Computed values

Sc4TiN5 [I4/mmm]; r²SCAN; elongation ratio of the Wulff shape 1.01; flatness of the minimum-surface-energy crystal shape 1; average surface energy of the equilibrium crystal shape 1.322 J/m2; formation energy E_f of 5 nm NPs -1.991 eV atom⁻¹; sphericity of the equilibrium crystal shape 0.81
Er3OS2F3 [Cc]; r²SCAN; ion-clamped dielectric constant (r²SCAN) 4.66